First-principles data

We ran r2SCAN+U on FeAlV$_2$O$_8$ [#12] and found that its theoretical energy gap is 2.59 eV.

When SiPSe [#14] is calculated with r2SCAN+rVV10, the E$_f$ is -0.32 eV/atom.

When K$_{15}$Sc$_7$Ir$_8$O$_{30}$ [#12] is calculated with HSE06, the mean atomic volume is 13.1 Å3/atom.

We ran r2SCAN+rVV10 on RbSbOF$_4$ [#83] and found that its magnetic moment per atom is 0.00 μB per atom.

When Be$_6$BPO$_4$N$_4$ [#111] is calculated with r2SCAN+rVV10, the E$_f$ is -2.11 eV/atom.

When Na$_2$CaTaAs$_3$ [#62] is calculated with HSE06, the theoretical smallest direct gap is 1.56 eV.

When Al$_2$TeSe$_2$ [#109] is calculated with HSE06, the theoretical smallest direct gap is 3.40 eV and the theoretical band gap including spin-orbit coupling is 3.14 eV.

We ran r2SCAN+U on Cu$_2$Ni$_2$Mo$_3$O$_{12}$ [#15] and found that its volumetric mass density is 4.28 g/cm3 and its energy relative to the most stable decomposition products is 53 meV/atom.

We ran r2SCAN+rVV10 on LuBiO$_4$ [#65] and found that its magnetic moment per atom is 0.00 μB per atom.

We ran r2SCAN on Ni$_3$PtN(111) surface [#221] and found that its ΔE$_{ads}$ of undissociated H$_2$O at the r²SCAN level is -0.60 eV.

When the (10-10) surface of millerite (NiS) [R3m] (slab: large) is calculated with BEEF-vdW, on RPBE's structures, the S adsorption energy (BEEF-vdW) is 0.35 eV.

We ran r2SCAN on Ta2IrAl3 [Cmcm] and found that its volumetric mass density is 11.51 g/cm3, its energy relative to the most stable decomposition products is 16 meV/atom, its cohesive energy is 6.27 eV/atom and its Fermi-level density of states is 0.39 per eV per atom.

We ran r2SCAN+rVV10 on NaIr$_2$ZnGe$_2$ [#129] and found that its mean atomic volume is 17.4 Å3/atom.

When CsCl-type cesium iodide [#221] is calculated with r2SCAN+rVV10, the magnetic moment per atom is 0.00 μB per atom.

We ran r2SCAN on Mg$_3$ScHf$_8$Ti$_4$N$_{16}$ [#139] and found that its mean atomic volume is 10.9 Å3/atom.

When SnSbF$_7$ [#2] is calculated with r2SCAN, the volumetric mass density is 4.74 g/cm3, the energy relative to the most stable decomposition products is 66 meV/atom and the cohesive energy is 3.82 eV/atom.